Y₂ScGaC₂O₂ (space group P2/m, No. 10) was studied in r2SCAN, where its cell volume per atom equals 14.7 Å^3/atom.

TiRuIrAl (space group F-43m, No. 216) was studied in r2SCAN, where its cell volume per atom equals 13.9 Å^3/atom.